First-principles data

| crystal | symmetry | method | remark | net magnetization [μB/atom] |
|---|---|---|---|---|
| La₃SiSn | Cmmm | r2SCAN+rVV10 | - | 0.0 |
| Cu₄MnSe₄ | C2/m | r2SCAN meta-GGA | the magnetic order is undecided | 0.0 |
| chalcopyrite CaGeN₂ | - | r2SCAN meta-GGA | - | 0.0 |
| AgInTe₃Zn | Cm | r2SCAN meta-GGA | - | 0.0 |